Simulation summary

## aminated monoclinic HfO2(001), with 3.8 bridging NH2 and 3.8 bridging OH per nm², HfCl4 adsorbed, 1.06 nm² cell, gas at 10 Pa
transition-state theory on rev-vdW-DF2//r²SCAN+rVV10 results
remark: not checked against measurements; the slab has a lower form
log10 θ_eq of the intact molecule at 250 °C, neglecting reactions: 0.0

## Mo(110) + (2×1)-O(3-fold hollow) at θ = 1/2, reaction [C4H9S]* + HfCl4 → Cl* + [C4H9S]HfCl3 at a full inhibitor layer of butanethiol (bound by BuSH → C4H9S* + ½ H2; 5.0 per nm²), 1.82 nm² cell, gas at 10 Pa
transition-state theory on rev-vdW-DF2//r²SCAN+rVV10 results
remark: not checked against measurements; from a constrained structure, not a true saddle; the products lie above the transition state; the top may be a constrained point on the way into the layer; with estimated vibrations
Arrhenius activation energy for reaction from the adsorbed state (250 °C): 1.48 eV
log10 k_fwd (k_fwd in s⁻¹, adsorbed reactant) at 250 °C: -1.6
decadic logarithm of the reaction probability per incident molecule at 250 °C: -15.1

## methylated amorphous SiO2 (a model of SiOCH), with 2.8 Si-CH3 and 1.4 OH per nm², carrying the product of O-H* + Mo(PhEt)2 → O-Mo(PhEt)(PhEt·H)*, reaction Mo(PhEt)(PhEt·H)* + H2 → MoH(PhEt)(PhEt·H)* + H* (with that H on an atom that held the fragment), 1.45 nm² cell
r²SCAN+rVV10 results
remark: a product has no bond to the surface, and might desorb; one patch of a glass that a learned potential made; other bonds change too; the precursor's own reaction is doubtful; the slab may have a lower form
length of the new H-O bond in the product: 0.98 angstrom
length of the new Mo-H bond in the product: 1.73 angstrom

## pristine (100) surface of TiN, reaction [C6H5O3P]H* + Ru(EtCp)2 → [C6H5O3P]Ru(EtCp)* + EtCpH (Ru(EtCp)2 = bis(ethylcyclopentadienyl)ruthenium) at a full inhibitor layer of phenylphosphonic acid (bound by PhPO3H2 → PC6H6O3* + ½ H2; 4.5 per nm²), less one molecule per cell,, 1.78 nm² cell, gas at 10 Pa
transition-state theory on r²SCAN+rVV10 results
remark: not checked against measurements; a higher saddle may lie on the way; no saddle was found; the products lie above the transition state; with estimated vibrations
decadic logarithm of the reaction probability per incident molecule at 250 °C: -24.7

## clean Ru(0001), reaction Hf(NMe2)4 → Hf(NMe2)3* + NMe2* (Hf(NMe2)4 = tetrakis(dimethylamido)hafnium) at a full inhibitor layer of p-toluidine (bound by toluidine → C7H8N* + ½ H2; 1.9 per nm²), 1.57 nm² cell, gas at 10 Pa
transition-state theory on optB88-vdW//r²SCAN+rVV10 results
remark: not checked against measurements; from a constrained structure, not a true saddle; the inhibitors move aside, over an unknown barrier; with estimated vibrations
log10 k_fwd (k_fwd in s⁻¹, adsorbed reactant) at 250 °C: -5.6

## clean Cu(111), reaction [C4H9S]* + TiI4 → I* + [C4H9S]TiI3 at a full inhibitor layer of butanethiol (bound by BuSH → C4H9S* + ½ H2; 6.1 per nm²), less one molecule per cell,, 1.48 nm² cell, gas at 10 Pa
transition-state theory on rev-vdW-DF2//r²SCAN+rVV10 results
remark: not checked against measurements; from a constrained structure, not a true saddle; the separated products may be too high; the top may be a constrained point on the way into the layer; with estimated vibrations
log10 of the net rate per site in s⁻¹ at 250 °C, for this reaction in the absence of competing ones: -13.3
log10 of the net rate per site in s⁻¹ at 400 °C, for this reaction in the absence of competing ones: -10.4
log10 of the net rate per site in s⁻¹ at 550 °C, for this reaction in the absence of competing ones: -8.6

## amorphous Al2O3 with 7.2 OH per nm², reaction O-H* + SiH4 → O-SiH3* + H2, 1.11 nm² cell, gas at 10 Pa
transition-state theory on rev-vdW-DF2//r²SCAN+rVV10 results
remark: this method missed its lab check on sticking probabilities; a higher saddle may lie on the way; an unconfirmed saddle; an upper limit; from a constrained structure, not a true saddle; one patch of a glass that a learned potential made; other bonds change too; the slab has a lower form
log10(k_rev/s⁻¹) at 250 °C: 1.1

## hydroxylated (0001) face of hexagonal La2O3 at an areal OH density of 10.0 nm⁻², reaction [C6H6N]* + HfCl4 → Cl* + [C6H6N]HfCl3 at a full inhibitor layer of aniline (bound by aniline + OH* → C6H6N* + H2O; 3.3 per nm²), 1.20 nm² cell, gas at 10 Pa
transition-state theory on optB88-vdW//r²SCAN+rVV10 results
remark: not checked against measurements; from a constrained structure, not a true saddle; the constraint may raise the top; the products lie above the transition state; the slab has a lower form; the surface has many forms, and lower ones may exist; with estimated vibrations
Arrhenius activation energy for reaction from the adsorbed state (250 °C): 0.42 eV
log10 k_fwd (k_fwd in s⁻¹, adsorbed reactant) at 250 °C: 9.1
decadic logarithm of the reaction probability per incident molecule at 250 °C: -3.3

## a-MoO3 with 4.1 OH/nm² (Mo native oxide model), bis(ethylcyclopentadienyl)ruthenium adsorbed on a full inhibitor layer of aniline (bound by aniline + OH* → C6H6N* + H2O; 2.7 per nm²), 1.46 nm² cell
transition-state theory on r²SCAN+rVV10 results
remark: not checked against measurements; one patch of a glass that a learned potential made; with estimated vibrations
Arrhenius desorption activation energy of the intact molecule at 250 °C: 0.82 eV
lg(A/s⁻¹) for desorption of the undissociated molecule, T = 250 °C: 18.2
log10[k_des,mol (s⁻¹)] at 150 °C: 8.4
log10[k_des,mol (s⁻¹)] at 250 °C: 10.3
log10[k_des,mol (s⁻¹)] at 350 °C: 11.6

## bare W(110), tricarbonyl(cycloheptatriene)molybdenum adsorbed on a full inhibitor layer of 3-hexyne (bound by hexyne → C6H9* + ½ H2; 3.4 per nm²), less one molecule per cell,, 1.48 nm² cell, gas at 10 Pa
transition-state theory on rev-vdW-DF2//r²SCAN+rVV10 results
remark: not checked against measurements; it binds more strongly between the inhibitors; with estimated vibrations
log10 θ_eq of the intact molecule at 250 °C, neglecting reactions: -9.6

## clean WC(0001) (W-terminated), reaction MoF6 → MoF4* + F* + F* (in which further bonds part too), 0.88 nm² cell, gas at 10 Pa
transition-state theory on optB88-vdW//r²SCAN+rVV10 results
remark: r2SCAN+rVV10 missed its lab check on sticking probabilities; a higher saddle may lie on the way; an upper limit; no saddle was found; other bonds change too
log10 of the net rate per site in s⁻¹ at 150 °C, for this reaction in the absence of competing ones: 4.2
log10 of the net rate per site in s⁻¹ at 250 °C, for this reaction in the absence of competing ones: 4.2
log10 of the net rate per site in s⁻¹ at 350 °C, for this reaction in the absence of competing ones: 4.2
log10 of the net rate per site in s⁻¹ at 450 °C, for this reaction in the absence of competing ones: 4.1

## amorphous Si3N4 with 4.3 NH2 and 4.3 NH per 100 Å² of surface, reaction Mo(CO)6 → MoC6O6(NH2)* (in which the surface's Si-N bond parts, with what it took from the surface in brackets) at a full inhibitor layer of octylphosphonic acid (bound by OctPO3H2 + NH2* → PC8H18O3* + NH3; 4.3 per nm²), less one molecule per cell,, 1.16 nm² cell, gas at 10 Pa
transition-state theory on HSE06-D3(BJ)//r²SCAN+rVV10 results
remark: not checked against measurements; from a constrained structure, not a true saddle; its edge-sharing tetrahedra may be unusually reactive; one patch of a glass that a learned potential made; the final products' energy is unknown; the reference layer relaxed to a lower form; the slab has a lower form; with estimated vibrations
log10 of the net rate per site in s⁻¹ at 150 °C, for this reaction in the absence of competing ones: -48.8
log10 of the net rate per site in s⁻¹ at 250 °C, for this reaction in the absence of competing ones: -39.5
log10 of the net rate per site in s⁻¹ at 350 °C, for this reaction in the absence of competing ones: -33.2

## hydroxylated monoclinic ZrO2(-111), with 4.5 bridging OH per nm², carrying the product of O-H* + Mo(NMe2)4 → O-Mo(NMe2)3* + HNMe2, reaction Mo(NMe2)3* + H2 → MoH(NMe2)2* + HNMe2 (with further changes of bonds), 1.33 nm² cell, gas at 10 Pa
transition-state theory on ωB97M-V//r²SCAN+rVV10 results
remark: not checked against measurements; a barrierless path may exist; the precursor's own reaction is doubtful
decadic logarithm of the reaction probability per incident molecule at 250 °C: -10.9

## a-WO3 with 4.1 OH/nm² (W native oxide model), H2O adsorbed on a full inhibitor layer of ethanol (bound by EtOH + OH* → C2H5O* + H2O; 3.4 per nm²), 1.46 nm² cell
r²SCAN+rVV10 results
remark: one patch of a glass that a learned potential made
shortest adsorbate–surface O–W distance (O of the adsorbate, W of the surface): 2.37 angstrom
shortest adsorbate–surface H–O distance (H of the adsorbate, O of the surface): 1.71 angstrom
q_Bader of the adsorbed molecule: 0.04 e

## Si(100)-(2×1), with one H on each dimer atom, carrying the product of Si-H* + Ru(C6H6)(chd) → Si-Ru(C6H6)(chd·H)*, reaction Ru(C6H6)(chd·H)* + H2 → RuH(C6H6)* + chd·H2, 1.18 nm² cell
HSE06-D3(BJ)//r²SCAN+rVV10 results
remark: not checked against measurements; a higher saddle may lie on the way; a lower path may exist; the saddle covers only part of the step
E_a from the adsorbed state: 1.03 eV
E_TS − E(separated reactants): 0.93 eV